Calculated properties

We ran r2SCAN on the (101)[010] symmetric tilt grain boundary in C11b WSi2 (pulled along its normal at 0 K with the lateral lattice held, 24-site bicrystal 3.2 Å across at its narrowest with boundaries 12 Å apart, 450 eV cutoff, strain counted from the clean bicrystal's length) and found that its distance between the Si-Si neighbours that the load stretches most (at 0% strain) is 2.25 Å and its maximum void radius under 0% tensile strain, atomic radii not subtracted is 2.1 Å.
We ran r2SCAN on Si (silicon) (Fd-3m) (in compression along [100], other stresses relaxed) and found that its separation r(Si–Si) of the neighboring atoms pulled apart most under compression to 10% strain is 2.333 Å, its separation r(Si–Si) of the neighboring atoms pulled apart most under compression to 12% strain is 2.331 Å, its separation r(Si–Si) of the neighboring atoms pulled apart most under compression to 14% strain is 2.331 Å, its separation r(Si–Si) of the neighboring atoms pulled apart most under compression to 16% strain is 2.331 Å, its separation r(Si–Si) of the neighboring atoms pulled apart most under compression to 18% strain is 2.333 Å and its separation r(Si–Si) of the neighboring atoms pulled apart most under compression to 20% strain is 2.335 Å.
When NiSi (nickel monosilicide) (Pnma) (MnP-type structure, axes b < a < c, in compression along [001], other stresses relaxed) is calculated with r2SCAN, the separation r(Si–Si) of the neighboring atoms pulled apart most under compression to 0% strain is 2.646 Å, the separation r(Si–Si) of the neighboring atoms pulled apart most under compression to 0.8% strain is 2.652 Å, the separation r(Si–Si) of the neighboring atoms pulled apart most under compression to 2% strain is 2.662 Å, the separation r(Si–Si) of the neighboring atoms pulled apart most under compression to 4% strain is 2.680 Å, the separation r(Si–Si) of the neighboring atoms pulled apart most under compression to 6% strain is 2.700 Å and the separation r(Si–Si) of the neighboring atoms pulled apart most under compression to 8% strain is 2.727 Å.
When MoSi2 (molybdenum disilicide) (I4/mmm) (C11b structure, in tension along [111], other stresses relaxed) is calculated with r2SCAN, the length of the most stretched Si–Si bond at 0% tensile strain is 2.628 Å, the length of the most stretched Si–Si bond at 1% tensile strain is 2.651 Å, the length of the most stretched Si–Si bond at 2.5% tensile strain is 2.688 Å, the length of the most stretched Si–Si bond at 5% tensile strain is 2.751 Å, the length of the most stretched Si–Si bond at 7.5% tensile strain is 2.813 Å and the length of the most stretched Si–Si bond at 10% tensile strain is 2.877 Å.
When CoSi2 (Fm-3m) (fluorite-type structure, in compression along [110], other stresses relaxed) is calculated with r2SCAN (remark: past the first instability in r2SCAN), the separation r(Si–Si) of the neighboring atoms pulled apart most under compression to 6% strain is 2.908 Å, the separation r(Si–Si) of the neighboring atoms pulled apart most under compression to 8% strain is 3.001 Å, the separation r(Si–Si) of the neighboring atoms pulled apart most under compression to 10% strain is 3.092 Å, the separation r(Si–Si) of the neighboring atoms pulled apart most under compression to 12% strain is 3.170 Å, the separation r(Si–Si) of the neighboring atoms pulled apart most under compression to 12.5% strain is 3.192 Å and the separation r(Si–Si) of the neighboring atoms pulled apart most under compression to 13% strain is 3.211 Å.
We ran r2SCAN on TiSi2 (titanium disilicide) (Fddd) (C54 structure, axes b < a < c, in shear on (001) along [010], other stresses relaxed) and found that its d(Si–Si) (most elongated Si–Si bond, shear strain γ = 0%) is 2.519 Å, its d(Si–Si) (most elongated Si–Si bond, shear strain γ = 1.4%) is 2.527 Å, its d(Si–Si) (most elongated Si–Si bond, shear strain γ = 3.5%) is 2.542 Å, its d(Si–Si) (most elongated Si–Si bond, shear strain γ = 7%) is 2.569 Å, its d(Si–Si) (most elongated Si–Si bond, shear strain γ = 10.5%) is 2.602 Å and its d(Si–Si) (most elongated Si–Si bond, shear strain γ = 14%) is 2.640 Å.